Computed values

crystal & symmetry & system & theory & remark & DFT-r2SCAN reaction barrier for N$_2$ dissociation from the adsorbed molecular precursor [eV] & r2SCAN dissociative adsorption energy of N$_2$ (adjacent fragments) [eV] \\
\hline
hafnium oxide (Hf$_4$O) & Cmce & (001)-oriented surface & DFT-r2SCAN & on (001), next to Hf & 0.71 & -5.91 \\